Calculated properties

Formula; Space group; Functional; E_form [eV/atom]
ThFeCH; #47; r2SCAN; -0.29
Ga2B; P-1; r2SCAN; 0.08
Th2OsAl3; #194; r2SCAN; -0.51
Ti2Ni4P3; #11; r2SCAN+rVV10; -0.95